Simulation summary

At the transition-state theory on r2SCAN+rVV10 level, the reaction [C2H5S]* + Mo(CO)6 → [C2H5S]Mo(CO)5* + CO at a full inhibitor layer of diethyl sulfide (bound by Et2S → C2H5S* + C2H5*; 2.2 per nm²) on clean TiN(100) surface (surface cell area 1.78 nm², p = 10 Pa) (remark: not checked against measurements; an unconfirmed saddle; with estimated vibrations) shows a log10 of the prefactor of the reaction from the adsorbed state in s⁻¹ at 250 °C of 13.1.

At the optB88-vdW//r2SCAN+rVV10 level, tricarbonyl(trimethylenemethane)ruthenium adsorbed on a full inhibitor layer of (dimethylamino)dimethyl(3,3,3-trifluoropropyl)silane (bound by SiMe2(C2H4CF3)(NMe2) + H* → SiC5H10F3* + C2H7N; 2.1 per nm²), less one molecule per cell, on amorphous SiO2 with 4.1 OH per nm² (1.45 nm² cell) (remark: not checked against measurements; one patch of a glass that a learned potential made; the slab has a lower form) shows an energy change on adsorption of the intact molecule (negative if bound) of -0.93 eV.

According to transition-state theory on HSE06-D3(BJ)//r2SCAN+rVV10, the reaction O-H* + MoCl5 → O-MoCl4* + HCl on aminated m-HfO2(001) with 3.8 bridging NH2/nm² and 3.8 bridging OH/nm² (surface cell area 1.06 nm², p = 10 Pa) (remark: r2SCAN+rVV10 missed its lab check on sticking probabilities; the adsorbed molecule has a nearly broken bond; the slab has a lower form; with estimated vibrations) has an Arrhenius activation energy of the reaction from the adsorbed state at 250 °C of 0.65 eV and a base-10 logarithm of the unimolecular rate constant from the adsorbed state in s⁻¹ at 250 °C of 7.4.

According to RPBE//r2SCAN+rVV10, the reaction Rh(acac)3 → Rh(acac)2* + acac* (Rh(acac)3 = tris(acetylacetonato)rhodium) on pristine Ru(0001) (simulation cell cross-section 1.57 nm²) (remark: not checked against measurements) has a reaction energy to the adsorbed products, relative to the separated reactants of 0.80 eV.

At the transition-state theory on r2SCAN+rVV10 level, the reaction W(CO)6 → W(CO)5* + CO* at a full inhibitor layer of aniline (bound by aniline → C6H6N* + ½ H2; 2.7 per nm²), less one molecule per cell, on pristine W(110) (surface cell area 1.48 nm², p = 10 Pa) (remark: not checked against measurements; from a constrained structure, not a true saddle; other bonds change too; the top may be a constrained point on the way into the layer; with estimated vibrations) shows a log10 of the net rate per site in s⁻¹ at 150 °C, ignoring competing reactions of 3.7, a log10 of the net rate per site in s⁻¹ at 250 °C, ignoring competing reactions of 3.0 and a log10 of the net rate per site in s⁻¹ at 350 °C, ignoring competing reactions of 2.4.

At the transition-state theory on optB88-vdW//r2SCAN+rVV10 level, the reaction Ru(dmpd)2 → Ru(dmpd)* + dmpd* (Ru(dmpd)2 = bis(2,4-dimethylpentadienyl)ruthenium) at a full inhibitor layer of aniline (bound by aniline → C6H6N* + ½ H2; 5.4 per nm²) on pristine Cu(111) (surface cell area 1.48 nm², p = 10 Pa) (remark: not checked against measurements; a surface atom is drawn up, over an unknown barrier; from a constrained structure, not a true saddle; the final products' energy is unknown; with estimated vibrations) shows a log10 of the net rate per site in s⁻¹ at 150 °C, ignoring competing reactions of -29.2, a log10 of the net rate per site in s⁻¹ at 250 °C, ignoring competing reactions of -23.8 and a log10 of the net rate per site in s⁻¹ at 350 °C, ignoring competing reactions of -20.0.